DFT results

At the a collision-limit estimate on r²SCAN-D4//PBE0-D3(BJ) level, the gas-phase reaction Zr(iPr)(OMe)3 → Zr(OMe)3 + iPr (remark: not checked against measurements) shows a log10 of an upper bound on the high-pressure rate constant in s⁻¹ (200 °C) of -5.6, a log10 of an upper bound on the high-pressure rate constant in s⁻¹ (300 °C) of -1.1 and a log10 of an upper bound on the high-pressure rate constant in s⁻¹ (400 °C) of 2.0.
At the PBE0-D3(BJ)//ωB97X-D3(BJ) level, the gas-phase dissociative ionization e⁻ + GaCl(OEt) → GaCl + OEt⁺ (rearranged) + 2 e⁻ (remark: not checked against measurements) shows a thermochemical threshold energy at 0 K of 7.79 eV.
At the PBEsol ΔSCF on r²SCAN geometries level, the F-Hf pair (Fᵢ–Hf_Si) in alpha-quartz silicon(IV) oxide (P3₂21) (charge -1, atom: Hf with 4 O at 1.95 to 2.00 Å and 1 F at 2.00 Å, part of the defect) (remark: such values missed their lab check, which had only other elements; the frozen core may make Hf's shifts 10 to 20% too large) shows a core-level Hf 4f binding-energy shift (relative to Hf on Si's site at charge 0) of -1.37 eV.
According to r²SCAN+rVV10, the non-polar Pbcn phase of HfO₂ with 9.38% of the cations replaced by Ti (σ = 0, single SQS configuration, Hf₂₉Ti₃O₆₄) (remark: not checked against measurements) has a shortest edge of the pseudocubic cell of 4.872 Å, a middle edge of the pseudocubic cell of 5.170 Å and a longest edge of the pseudocubic cell of 5.687 Å.
According to transition-state theory on optB88-vdW//r²SCAN+rVV10, the reaction [C2H5O]* + Hf(NMe2)4 → NMe2* + [C2H5O]Hf(NMe2)3 (Hf(NMe2)4 = tetrakis(dimethylamido)hafnium) at a full inhibitor layer of ethanol (bound by EtOH + OH* → C2H5O* + H2O; 4.1 per nm²), less one molecule per cell, on a-TiO₂ (4.1 OH/nm²) (1.46 nm² slab cell, gas phase at 10 Pa) (remark: not checked against measurements; a higher saddle may lie on the way; no saddle was found; one patch of a glass that a learned potential made; the products lie above the transition state; with estimated vibrations) has a log10 of the reaction probability per collision (250 °C) of -1.1.
At the r²SCAN with HSE06 band edges level, an As atom occupying an Al lattice site in ordered Ga₀.₁₂₅Al₀.₈₇₅N (Cm) (ordered-alloy cell, site 2a, N coordination number 4, mean interatomic distance to these N atoms 1.90 Å) (remark: the host's gap may be too narrow) shows a transition level above valence band (+2/0) of 3.14 eV and a transition level below conduction band (+2/0) of 2.09 eV.
At the r2SCAN level, Y-substituted GaN in the layered hexagonal phase, kept flat, with Y at 41.7% cation-site occupancy (σ = 0, single SQS configuration, Ga₂₈Y₂₀N₄₈) (remark: not checked against measurements) shows a lattice constant a of 3.623 Å and a lattice constant c of 4.833 Å.
According to PBEsol on r²SCAN+rVV10 geometries, a short-circuited metal-ferroelectric-metal capacitor of P4mm PbTiO₃(001) with RuO₂-terminated SrRuO₃(001) as the metal (PbO-terminated film of 13 cation planes, cubic perovskite SrRuO₃ electrodes coherently strained to the film, sharp interfaces, monodomain) (remark: not checked against measurements; a band edge is near the Fermi level in r2SCAN+rVV10, so carriers may spill into the film) has an out-of-plane electric field in the film (negative if it opposes the polarization) of -4.0 MV/cm.